Crystal & Symmetry & Case & Functional & Remark & Result \\
\hline
θ-Al$_2$O$_3$ & C2/m, #12 & point defect $\mathrm{V_{Al}}$, Al sublattice position coordinated by 4 O atoms, mean separation 1.77 Å, total spin magnetization 2 μB (charge state -1), 1 μB (charge state -2), metastable state of the -2 defect & DD-r²SCAN & such values missed their lab check & E(q = -1, R$_{eq}$ of q = -2) − E(q = -1, R$_{eq}$ of q = -1) 1.59 eV; Huang–Rhys factor in charge state -1, starting from the geometry of charge state -2 23; accepting-mode phonon energy ħΩ for charge state -1, along the -1/-2 configuration coordinate 63 meV; E(q = -2, R$_{eq}$ of q = -1) − E(q = -2, R$_{eq}$ of q = -2) 1.60 eV; Huang–Rhys factor in charge state -2, starting from the geometry of charge state -1 22; accepting-mode phonon energy ħΩ for charge state -2, along the -1/-2 configuration coordinate 68 meV \\
cubic O$_3$Y$_2$ & - & point defect $\mathrm{Sb_{Y}}$, Y sublattice position coordinated by 6 O atoms, mean separation 2.28 Å, total spin magnetization 1 μB (charge state -1), 0 μB (charge state -2) & HSE & one charge is never the lowest (negative U); such values missed their lab check & E(q = -1, R$_{eq}$ of q = -2) − E(q = -1, R$_{eq}$ of q = -1) 1.06 eV; Huang–Rhys factor in charge state -1, starting from the geometry of charge state -2 36; accepting-mode phonon energy ħΩ for charge state -1, along the -1/-2 configuration coordinate 24 meV; E(q = -2, R$_{eq}$ of q = -1) − E(q = -2, R$_{eq}$ of q = -2) 1.19 eV; Huang–Rhys factor in charge state -2, starting from the geometry of charge state -1 37; accepting-mode phonon energy ħΩ for charge state -2, along the -1/-2 configuration coordinate 27 meV \\
wurtzite OZn & - & ($\mathrm{Cu_{Zn}}$–$\mathrm{V_{O}}$) defect complex, spin state with total moment 1 μB for defect charge 0 and 0 μB for defect charge -1 & HSE & one charge is never the lowest (negative U); such values missed their lab check & E(q = 0, R$_{eq}$ of q = -1) − E(q = 0, R$_{eq}$ of q = 0) 0.91 eV; Huang–Rhys factor in charge state 0, starting from the geometry of charge state -1 48; accepting-mode phonon energy ħΩ for charge state 0, along the 0/-1 configuration coordinate 16 meV; E(q = -1, R$_{eq}$ of q = 0) − E(q = -1, R$_{eq}$ of q = -1) 1.10 eV; Huang–Rhys factor in charge state -1, starting from the geometry of charge state 0 43; accepting-mode phonon energy ħΩ for charge state -1, along the 0/-1 configuration coordinate 22 meV \\
baddeleyite (O$_2$Zr) & - & point defect $\mathrm{Pt_{Zr}}$, M$_{tot}$ = 1 μ_B at q = -1, M$_{tot}$ = 0 μ_B at q = -2, metastable state at q = -2 & HISS & one charge is never the lowest (negative U); such values missed their lab check & E(q = -1, R$_{eq}$ of q = -2) − E(q = -1, R$_{eq}$ of q = -1) 1.31 eV; Huang–Rhys factor in charge state -1, starting from the geometry of charge state -2 31; accepting-mode phonon energy ħΩ for charge state -1, along the -1/-2 configuration coordinate 38 meV; E(q = -2, R$_{eq}$ of q = -1) − E(q = -2, R$_{eq}$ of q = -2) 1.29 eV; Huang–Rhys factor in charge state -2, starting from the geometry of charge state -1 35; accepting-mode phonon energy ħΩ for charge state -2, along the -1/-2 configuration coordinate 32 meV \\